DFT results

We ran LAK on r2SCAN geometries on an In atom (bonded to 5 O at 2.08 to 2.18 Å) in amorphous phase of InGaZnO$_{4}$ (3 K/ps quench) (sample 8, generated by quenching, no defect introduced) (remark: such values missed their lab check, which had only other elements; a learned potential made the glass) and found that its quadrupole coupling C_Q of ¹¹⁵In is 215 MHz.